Calculated properties

crystal  space group  method  result
AlSnSr₂  P2₁/m  DFT (r2SCAN)  electrons per atom (filled shells, Al 3p) 2.8; band centre from the Fermi level (filled shells, Al 3p) -1.32 eV; electrons per atom (filled shells, Sn 5s) 1.5; band centre from the Fermi level (filled shells, Sn 5s) -7.12 eV; electrons per atom (filled shells, Sn 5p) 3.7; band centre from the Fermi level (filled shells, Sn 5p) -1.74 eV
Na₃O₁₁P₃Th  P-1  DFT (r2SCAN)  electrons per atom (filled shells, Th 6d) 1.4; band centre from the valence band top (filled shells, Th 6d) -3.77 eV; electrons per atom (filled shells, Th 5f) 0.6; band centre from the valence band top (filled shells, Th 5f) -2.28 eV; electrons per atom (filled shells, P 3p) 1.1; band centre from the valence band top (filled shells, P 3p) -4.73 eV
Br₃I₄TeTi₃  P3m1  r2SCAN+U+rVV10  electrons per atom (filled shells, Ti 3d) 2.5; band centre from the valence band top (filled shells, Ti 3d) -1.80 eV; electrons per atom (filled shells, Te 5s) 1.8; band centre from the valence band top (filled shells, Te 5s) -10.00 eV; electrons per atom (filled shells, Te 5p) 4.5; band centre from the valence band top (filled shells, Te 5p) -1.37 eV
CaYZn  I4mm  DFT (r2SCAN)  electrons per atom (filled shells, Y 4d) 2.5; band centre from the Fermi level (filled shells, Y 4d) -1.22 eV; electrons per atom (filled shells, Zn 3d) 10; band centre from the Fermi level (filled shells, Zn 3d) -7.21 eV
Au₄Ba₃Ga₂Mg₂  P-3m1  DFT (r2SCAN)  electrons per atom (filled shells, Ba 5p) 6.0; band centre from the Fermi level (filled shells, Ba 5p) -13.86 eV; electrons per atom (filled shells, Au 5d) 9.8; band centre from the Fermi level (filled shells, Au 5d) -4.83 eV; electrons per atom (filled shells, Ga 4s) 1.6; band centre from the Fermi level (filled shells, Ga 4s) -6.06 eV
CoO₈Pa₂Sn  Cmmm  r2SCAN+U  electrons per atom (filled shells, Sn 5s) 0.7; band centre from the valence band top (filled shells, Sn 5s) -6.60 eV; electrons per atom (filled shells, Sn 5p) 0.8; band centre from the valence band top (filled shells, Sn 5p) -4.03 eV; electrons per atom (filled shells, O 2p) 4.7; band centre from the valence band top (filled shells, O 2p) -2.34 eV
Br₉Ge₂K₃Sn  P-3m1  r2SCAN+rVV10  electrons per atom (filled shells, K 3p) 6.0; band centre from the valence band top (filled shells, K 3p) -15.26 eV; electrons per atom (filled shells, Sn 5s) 1.9; band centre from the valence band top (filled shells, Sn 5s) -6.57 eV; electrons per atom (filled shells, Sn 5p) 1.6; electrons per atom (filled shells, Ge 4s) 1.9
GaNbZn  Amm2  DFT (r2SCAN)  electrons per atom (filled shells, Ga 4p) 2.6; band centre from the Fermi level (filled shells, Ga 4p) -4.08 eV